Simulation summary

Within r2SCAN+rVV10, a tetragonal MoSi2(110)/rhombohedral ZnTiO3(0001) junction (remark: this method failed a lab check: work of separation) is found to have a work per unit area to separate the interface into two free surfaces of 0.932 J/m2. a D0a TaNi3(001)/L12 ThRh3(111) junction was studied in r2SCAN+rVV10, where its work per unit area to separate the interface into two free surfaces equals 4.16 J/m2, its shortest film–substrate distance equals 2.44 Å and its contact potential difference Φ(TaNi3) − Φ(ThRh3) equals 1.01 eV. a hexagonal Zn(0001)/tetragonal FePt(001) junction, lattice match 3 was studied in r2SCAN+rVV10, where its work per unit area to separate the interface into two free surfaces equals 3.08 J/m2, its shortest film–substrate distance equals 2.48 Å and its contact potential difference Φ(Zn) − Φ(FePt) equals -0.859 eV. Pm-3m LaPd3(111) on P-62m NaO(0001) was studied in r2SCAN+rVV10 (remark: this method failed a lab check: work of separation), where its work per unit area to separate the interface into two free surfaces equals 2.06 J/m2. a fcc Au(110)/pyrochlore Gd2Ti2O7(110) junction was studied in r2SCAN+rVV10 (remark: this method failed a lab check: work of separation), where its work per unit area to separate the interface into two free surfaces equals 0.704 J/m2. a tetragonal W5Si3(100)/orthorhombic MgSiN2(100) junction, lattice match 2 was studied in r2SCAN+rVV10 (remark: this method failed a lab check: work of separation), where its work per unit area to separate the interface into two free surfaces equals 1.82 J/m2. an orthorhombic Cr3C2(001)/cubic CuI(110) junction was studied in r2SCAN+rVV10 (remark: this method failed a lab check: work of separation), where its work per unit area to separate the interface into two free surfaces equals 1.61 J/m2. a tetragonal YB4(100)/cubic SiGe(110) junction was studied in r2SCAN+rVV10 (remark: this method failed a lab check: work of separation), where its work per unit area to separate the interface into two free surfaces equals 2.18 J/m2. Within r2SCAN+rVV10, a δ-NbN(100)/orthorhombic ZnSb(001) junction (remark: this method failed a lab check: work of separation) is found to have a work per unit area to separate the interface into two free surfaces of 0.847 J/m2. Within r2SCAN+rVV10, a rhombohedral NaBiO3(0001)/trigonal MgO2H2(0001) junction is found to have a work per unit area to separate the interface into two free surfaces of 0.823 J/m2, a shortest film–substrate distance of 2.08 Å and an interfacial dipole energy of 0.514 eV. Within r2SCAN+rVV10, a tetragonal CaMoO4(001)/cubic CaTe(100) junction is found to have a work per unit area to separate the interface into two free surfaces of 0.421 J/m2, a shortest film–substrate distance of 2.43 Å and an interfacial dipole energy of -0.219 eV. Within r2SCAN+rVV10, a fcc Cu(111)/rhombohedral NaTlO2(10-14) junction (remark: this method failed a lab check: work of separation) is found to have a work per unit area to separate the interface into two free surfaces of 1.45 J/m2. Within r2SCAN+rVV10, Fm-3m NdSe(100) on Fm-3m Au(111) is found to have a work per unit area to separate the interface into two free surfaces of 1.95 J/m2, a shortest film–substrate distance of 2.87 Å and a contact potential difference Φ(NdSe) − Φ(Au) of -2.75 eV. a trigonal HfS2(0001)/cubic Mg2Ge(110) junction was studied in r2SCAN+rVV10, where its work per unit area to separate the interface into two free surfaces equals 0.462 J/m2, its shortest film–substrate distance equals 2.61 Å and its interfacial dipole energy equals 1.11 eV. a fcc Pt(111)/B2 HoMg(100) junction, lattice match 4 was studied in r2SCAN+rVV10, where its work per unit area to separate the interface into two free surfaces equals 4.90 J/m2, its shortest film–substrate distance equals 2.60 Å and its contact potential difference Φ(Pt) − Φ(HoMg) equals 2.84 eV. Within r2SCAN+rVV10, a rhombohedral NaLuS2(0001)/cubic GaP(111)B junction is found to have a work per unit area to separate the interface into two free surfaces of 0.937 J/m2, a shortest film–substrate distance of 2.41 Å and an interfacial dipole energy of -2.80 eV. Pnma Co2Si(001) on Pm-3m CsBr(110) was studied in r2SCAN+rVV10 (remark: this method failed a lab check: work of separation), where its work per unit area to separate the interface into two free surfaces equals 0.574 J/m2. Within r2SCAN+rVV10, Fm-3m Cu(100) on I4mm BaSrTi2O6(110) [perovskite (100)], fit 2 (remark: this method failed a lab check: work of separation) is found to have a work per unit area to separate the interface into two free surfaces of 1.26 J/m2. Imma SiB3(110) on Pm-3m BaSnO3(110) was studied in r2SCAN+rVV10, where its work per unit area to separate the interface into two free surfaces equals 2.71 J/m2, its shortest film–substrate distance equals 1.39 Å and its interfacial dipole energy equals -0.0598 eV. Within r2SCAN+rVV10, Pmn21 Cu2CdGeS4(110) on Pn-3m Cu2O(111) is found to have a work per unit area to separate the interface into two free surfaces of 1.00 J/m2, a shortest film–substrate distance of 2.03 Å and an interfacial dipole energy of -0.0480 eV. a trigonal La2O2S(0001)/paraelectric BaAl2O4(10-10) junction, lattice match 2 was studied in r2SCAN+rVV10, where its work per unit area to separate the interface into two free surfaces equals 1.72 J/m2, its shortest film–substrate distance equals 1.79 Å and its interfacial dipole energy equals -1.26 eV. R-3m KNdTe2(10-11) on F-43m InP(110) was studied in r2SCAN+rVV10, where its work per unit area to separate the interface into two free surfaces equals 0.371 J/m2, its shortest film–substrate distance equals 2.87 Å and its interfacial dipole energy equals -1.01 eV. Within r2SCAN+rVV10, a fcc Pb(110)/cubic Tm2O3(110) junction (remark: this method failed a lab check: work of separation) is found to have a work per unit area to separate the interface into two free surfaces of 0.866 J/m2. Within r2SCAN+rVV10, W(110) on top of CaWO4(001) (remark: this method failed a lab check: a work of adhesion's change between two substrates) is found to have a reversible work per unit area to separate the interface into two free surfaces of 1.53 J/m2, a work of adhesion (capped at twice the metal surface energy) of 1.53 J/m2 and a contact angle (CA) of 128 °.